silver chromium disulfide (AgCrS$_2$) [R3m], neutral S-on-Ag antisite defect, 28-atom supercell at -2% (0001) epitaxial strain | PBEsol | total magnetic moment per cell 20 Bohr magnetons | largest on-site spin moment 2.494 Bohr magnetons
Ti$_2$Zr$_4$HfN$_7$ [Cm], C at the N position (next to 1 Hf, 2 Ti and 3 Zr), 14.3% C substitution | r2SCAN | density of states within about 0.4 eV of the Fermi energy 0.338 states/eV per atom
Ga$_2$InSc$_3$N$_6$ [P3m1] | PBEsol | m$_e$* 0.27 m₀
TiZrHf$_2$Cl$_{12}$ [P-31m] | HSE06 (remark: doubtful: the k-mesh, or the interpolation on it, may be too coarse) | largest on-site spin moment 0.815 Bohr magnetons
Al$_2$Hf$_4$CN(11-20) slab [P-3m1], thickness t = 8.0 Å | vdW-DF-C09 | electron work function 2.9 eV
MoTiN$_2$(11-20) slab [P-6m2], thickness t = 8.5 Å | LDA | electron work function 4.0 eV
NbScB$_2$ [Pmn2$_1$], C at the B position (site 1 of 2), 1-in-16 replacement | PBE | density of states within about 0.4 eV of the Fermi energy 0.538 states/eV per atom
Ga3PAs2 [P3m1], neutral Ga interstitial, 24-atom cell, from the pure elements | PBEsol (remark: doubtful) | defect formation energy 2.8 eV